DFT results

According to PBEsol on HSE06 geometries, the (C_Si–P_Si) defect complex in low quartz (silica) (charge 0, spin 1/2, about C1 symmetry, nucleus: Si with 4 O at 1.61 to 1.62 Å, 2.89 Å from the atom with the most spin) (remark: this charge is never the stable one) has an integrated spin magnetization in the atom's Voronoi volume of 0.017 electrons.